First-principles data

Crystal  Symmetry  Case  experimental value  Theory  Result
Bi1 Ti3  Pm-3n, No. 223  -  -  DFT-r2SCAN  density 7.81 g/cm³; energy above competing phases 5 meV/atom; cohesive energy 4.27 eV/atom; states at Fermi level 0.52 per eV per atom
LiZnGaGeP2S2  P2  -  -  DFT-HSE06  volume 20.1 Å³/atom
Ag1 Li1 Mg2(100) surface  Fm-3m, No. 225  -  -  DFT-r2SCAN  surface energy 0.90 J/m2
ordered Hg0.5Cd0.5Te(110) surface  I-42d, No. 122  -  -  DFT-r2SCAN  ionization energy 5.29 eV
CdCl2  R-3m  -  formation enthalpy = -391.5 kJ/mol, or -1.353 eV/atom (C19, 298.15 K)  HSE06+D3  formation energy -1.30 eV/atom
C7 Cr9 N2  P-6m2, No. 187  spin-orbit: if heavy  -  DFT-r2SCAN  phonon-limited resistivity at 300 K along the best direction in r2SCAN, with any correction for spin-orbit coupling 6.52 μΩ cm; ratio of the highest to the lowest resistivity by direction in r2SCAN, with any correction for spin-orbit coupling 1.47; phonon-limited resistivity at 77 K by Ziman's formula in r2SCAN, with any correction for spin-orbit coupling 0.16 μΩ cm; rise of the phonon-limited resistivity with temperature at 300 K in r2SCAN, with any correction for spin-orbit coupling 0.565 % per K; Drude lifetime of the electrons at 300 K in r2SCAN, with any correction for spin-orbit coupling 54.9 fs; plasma energy in r2SCAN, with any correction for spin-orbit coupling 3.28 eV
Ta7 W1  Pm-3, No. 200  -  -  DFT-r2SCAN  net magnetic moment 0.00 μB/atom
CsReO4  I41/a  -  -  PBE0  calculated band gap 6.89 eV
pyrite-type platinum pernitride  -  temperature: 600, bands: hse06, carriers: electrons, doping: 21  -  perturbation theory (r²SCAN)  electronic permittivity, as AMSET was given it 17.8
Mg1 O12 Sn6  R-3, No. 148  -  -  DFT-r2SCAN  bulk modulus 125 GPa
calcium tungstate  I4_1/amd, No. 141  -  -  r²SCAN0  calculated band gap 7.25 eV
Ag2 I3 Rb1  Pmn2_1, No. 31  -  -  DFT-HSE06  calculated least direct gap 2.86 eV
O6 Rb1 Sc2 Ta1  R-3, No. 148  gap: HSE06, wavelength: 589, thickness: 500  -  r²SCAN with independent particles and HSE06's gap  spread of the onset of absorption between polarisations 0.02 eV; absorption coefficient at 589 nm 0.00 per μm; limiting solar efficiency of a film 500 nm thick 0.0 %; electronic permittivity by independent particles 3.14; Abbe number 38.9
Ba1 Li2 S4 Sn1  I-42m, No. 121  -  -  r²SCAN+rVV10  volume 23.6 Å³/atom
Heusler ScPd2Sn  Fm-3m, No. 225  -  -  DFT-PBEsol  net magnetic moment 0.00 μB/atom
CaIn2O4  Fd-3m  -  -  DFT-r2SCAN  volume 14.3 Å³/atom